Computed values

- LaYIrO6 (space group P-31c, no. 163): r²SCAN NN Ir–O separation 1.93 Å, NN Y–O separation 2.24 Å, NN La–O separation 2.44 Å
- Li4MnV3O8 (space group C2/m, no. 12): r²SCAN+U ΔE_hull 33 meV atom⁻¹, mass density 4.19 g/cm³
- InTi4Te8 (space group R-3m, no. 166): r²SCAN+rVV10 saturation magnetization 0.025 T, spin polarisation at the Fermi level 37 %
- Na3AcBi2Se6 (space group C2/m): r²SCAN+rVV10 m_e* 0.68 m0
- InAlS3 (space group Cmc21, no. 36): r²SCAN+rVV10 m_e* 0.41 m0
- Cu7Ti10S20 (space group Cm, no. 8): r²SCAN average Bader volume per Cu atom 13.5 Å³, average Bader volume per Ti atom 9.1 Å³, average Bader volume per S atom 23.0 Å³
- C11H10Cl2N2 (space group Cc, no. 9): r²SCAN+rVV10 number of 2p electrons per carbon atom in filled states 2.8, occupied C 2p band centre relative to the VBM -5.40 eV, number of 1s electrons per hydrogen atom in filled states 0.7, occupied H 1s band centre relative to the VBM -6.27 eV, number of 2p electrons per nitrogen atom in filled states 3.7, occupied N 2p band centre relative to the VBM -4.59 eV
- Hf2N (space group R-3m, no. 166): r²SCAN average Bader volume per Hf atom 17.3 Å³, average Bader volume per N atom 11.8 Å³
- La6As5Se (space group C2/m, no. 12): r²SCAN+rVV10 unscreened Drude ħω_p 2.86 eV, lowest plasmon excitation energy 0.87 eV, photon-energy span of the clear window above the plasmon 0.46 eV, solar absorptance of an opaque sample 67 %, T_vis of a 10 nm film 47 %, hyperbolic bandwidth 0.00 eV
- Ag4P3Se4 (space group P-1): r²SCAN theoretical band gap E_g 1.4 eV
- Cs2Cu2HfSe4 (space group C222, no. 21): r²SCAN+rVV10 average Bader volume per Cs atom 35.3 Å³, average Bader volume per Cu atom 15.7 Å³, average Bader volume per Hf atom 14.6 Å³, average Bader volume per Se atom 33.5 Å³
- Sr2CoTiO6 (space group Fm-3m, no. 225): r²SCAN+U V_zz(Sr) 0.46 ×10²¹ V/m², EFG asymmetry (Sr) 0.01, magnitude of the Sr quadrupole coupling constant 3.40 MHz, highest NQR transition frequency for Sr 0.566 MHz, V_zz(Co) 13.2 ×10²¹ V/m², EFG asymmetry (Co) 0.01